DFT results

SevenNet-l3i5 (machine-learned potential) predicts that Ca2CdZnSe4 (space group P4/mmm) (remark: without LO-TO splitting) has an ω_max(Γ) of 216 cm-1.
DFT (PBE) predicts that tetragonal In₂GaAs₃ (space group I4̄m2, tetragonal) (remark: without LO-TO splitting) has an ω_max(Γ) of 235 cm-1.